We ran DFT-r2SCAN on monoclinic Na3Fr2I2Br3 in C2/m (remark: doubtful) and found that its hole mass (harmonic mean over directions) is 1.604 m_e. We ran r2SCAN+D3(BJ)-ATM on tetragonal AgScSr2F8 in I4/mmm (remark: doubtful) and found that its hole mass (harmonic mean over directions) is 6.491 m_e. When monoclinic Ga4InAlP4Sb2 in C2 is calculated with DFT-PBEsol, the hole mass (harmonic mean over directions) is 0.145 m_e, the shear modulus (Hill average) is 37.76 GPa, the Young's modulus (Hill average) is 95.67 GPa, the highest zone-centre vibration of the computed cell is 399.0 cm⁻¹, the energy of mixing from InGa2P2Sb and AlGa2P2Sb in the Imm2 structure is -0.587 meV/atom and the Poisson's ratio (Hill average) is 0.267. When cubic ZnRuCs2C6N6 in Fm-3m is calculated with TASK, the hole mass (harmonic mean over directions) is 2.108 m_e.